{"compound": "Si(100)-(2×1), with one Br on each dimer atom", "system": "one impact of a neutral 50 eV Ar atom, incident along the normal, aimed at a point 0.1 Å from the highest atom, which is Br, on a line that passes 0.10 Å from Br 2.1 Å above the top and 0.70 Å from Si at the top, slab at 0 K", "method": "DFT (r2SCAN)", "remark": "not checked against measurements; one trajectory, not a mean", "reaction energy for initial slab + free projectile → relaxed slab + outgoing species at rest [eV]": 6.61}